## cubic indium sesquioxide, F in an interstitial position neighboring H in an interstitial position, charge +1, spin 1/2, about C1 symmetry, nucleus: In with 6 O at 2.09 to 2.24 Å, 2.24 Å from the atom with the most spin
PBEsol on HSE06 geometries results
remark: the defect's images may have set the spin's place
indium-115 quadrupole coupling constant eQV_zz/h: 192 MHz
spin-up minus spin-down electron count in the atom's Voronoi cell: 0.001 electrons

## indium gallium zinc oxide (space group No. 10), Zn antisite on the In site, Ga and Zn ordered in rows, charge 0, spin 1/2, on the In site with 6 O at a mean 2.19 Å, about C2h symmetry, nucleus: In with 6 O at 2.16 to 2.23 Å, 2.18 Å from the atom with the most spin, mean of 2 alike
HSE06 hybrid DFT results
indium-115 quadrupole coupling constant eQV_zz/h: 187 MHz
η_Q: 0.57
spin-up minus spin-down electron count in the atom's Voronoi cell: -0.004 electrons
s-orbital spin population in the atom's PAW sphere: -0.003 electrons
net p-electron spin within the atom's projector augmented-wave sphere: -0.002 electrons
atomic d spin population ρ_d (PAW sphere): -0.001 electrons